Computed values

r²SCAN with HSE06 band edges predicts that a crystalline Cr<sub>3</sub>Ni/a-ZrO<sub>2</sub> stack, with 2 interfacial O atoms per nm² (remark: a learned potential made the glass; doubtful) has a p-type Schottky barrier of 3.796 eV. r²SCAN with hybrid band edges predicts that amorphous Lu0.8Hf0.2O1.6 on GaN (remark: a learned potential made the glass) has a valence-band offset ΔE<sub>v</sub> (barrier for holes) of 1.361 eV. r²SCAN with HSE06 band edges predicts that a largely disordered AlBa/a-ZrO<sub>2</sub> stack, with 4.5 interfacial O atoms per nm² (remark: a learned potential made the glass; doubtful) has a p-type Schottky barrier of 4.46 eV. r²SCAN with HSE06 band edges predicts that a crystalline V<sub>3</sub>Ti/a-ZrO<sub>2</sub> stack (remark: a learned potential made the glass; doubtful) has a p-type Schottky barrier of 4.17 eV. r²SCAN with hybrid band edges gives amorphous Ba2La2O5 on GaN (remark: a learned potential made the glass) a valence-band offset ΔE<sub>v</sub> (barrier for holes) of -0.126 eV. r²SCAN with hybrid band edges gives the 4H-SiC/a-Sc<sub>2</sub>Ti<sub>2</sub>O<sub>7</sub> interface (remark: a learned potential made the glass) a valence-band offset ΔE<sub>v</sub> (barrier for holes) of 2.153 eV. r²SCAN with HSE06 band edges predicts that a NiSc/a-Al<sub>2</sub>O<sub>3</sub> stack (remark: a learned potential made the glass; doubtful) has a p-type Schottky barrier of 4.854 eV. r²SCAN with hybrid band edges predicts that the 4H-SiC/a-Si<sub>0.9</sub>B<sub>0.1</sub>O<sub>0.43</sub>N<sub>1.01</sub> interface (remark: a learned potential made the glass) has a valence-band offset ΔE<sub>v</sub> (barrier for holes) of 0.562 eV.